{"compound": "MoPtAl2", "space_group": "P4/mmm", "system": "-1% (001) biaxial strain", "method": "rev-vdW-DF2", "remark": "without LO-TO splitting", "highest-frequency Γ mode without LO–TO splitting [1/cm]": 356}
{"compound": "BaLa", "space_group": "P-6m2", "method": "PBEsol", "remark": "without LO-TO splitting", "highest-frequency Γ mode without LO–TO splitting [1/cm]": 81}
{"compound": "Nb2Pt", "space_group": "I4/mcm", "system": "-0.8% (001) biaxial strain", "method": "HSE06", "remark": "without LO-TO splitting", "highest-frequency Γ mode without LO–TO splitting [1/cm]": 273}
{"compound": "W3Mo5", "space_group": "C2", "method": "PET-OMAD-S (machine-learned potential)", "remark": "without LO-TO splitting", "highest-frequency Γ mode without LO–TO splitting [1/cm]": 257}
{"compound": "La3Ga2", "space_group": "I4/mmm", "system": "-1.5% (001) biaxial strain", "method": "HSEsol", "remark": "doubtful: it relaxed to a cell whose proportions differ from the given one's by over 8%; without LO-TO splitting", "highest-frequency Γ mode without LO–TO splitting [1/cm]": 125}
{"compound": "In4AsSb3", "space_group": "Amm2", "method": "PBEsol", "remark": "without LO-TO splitting", "highest-frequency Γ mode without LO–TO splitting [1/cm]": 194}
{"compound": "fluorite-type iron disilicide", "system": "(001) biaxial strain, ε∥ = +3.6%, ε⊥ = 0", "method": "HSE06", "remark": "doubtful: differences from other cells or methods may come from unequal k-meshes, smearings or other settings; without LO-TO splitting", "highest-frequency Γ mode without LO–TO splitting [1/cm]": 288}
{"compound": "In5P4Sb", "space_group": "Imm2", "system": "-1.2% biaxial strain in the (100) plane", "method": "PBEsol", "remark": "without LO-TO splitting", "highest-frequency Γ mode without LO–TO splitting [1/cm]": 334}
{"compound": "NaHf2N3", "space_group": "P-3m1", "method": "r2SCAN", "remark": "without LO-TO splitting", "highest-frequency Γ mode without LO–TO splitting [1/cm]": 651}
{"compound": "Ti2ZrNi4Sb4", "space_group": "I-42m", "system": "+4.5% shear deformation between [100] and [001]", "method": "PET-OMat-S (machine-learned potential)", "remark": "without LO-TO splitting", "highest-frequency Γ mode without LO–TO splitting [1/cm]": 265}
{"compound": "RbInSnBr6", "space_group": "P312", "method": "PBEsol", "remark": "without LO-TO splitting", "highest-frequency Γ mode without LO–TO splitting [1/cm]": 178}
{"compound": "FePd2Cu", "space_group": "P4/mmm", "method": "optPBE-vdW", "remark": "without LO-TO splitting", "highest-frequency Γ mode without LO–TO splitting [1/cm]": 237}
{"compound": "SnSiGe2", "space_group": "P3m1", "system": "under uniaxial strain of +3% in the [1-100] direction", "method": "PBEsol", "remark": "doubtful: differences from other cells or methods may come from unequal k-meshes, smearings or other settings; without LO-TO splitting", "highest-frequency Γ mode without LO–TO splitting [1/cm]": 372}
{"compound": "Y2CuAgSn", "space_group": "Amm2", "system": "at 2 gigapascals", "method": "HSE06", "remark": "without LO-TO splitting", "highest-frequency Γ mode without LO–TO splitting [1/cm]": 190}
{"compound": "Fr5HCl4", "space_group": "I4/m", "method": "r2SCAN", "remark": "without LO-TO splitting", "highest-frequency Γ mode without LO–TO splitting [1/cm]": 440}
{"compound": "LaSeO3F", "space_group": "P-1", "method": "SevenNet-0 (machine-learned potential)", "remark": "without LO-TO splitting", "highest-frequency Γ mode without LO–TO splitting [1/cm]": 791}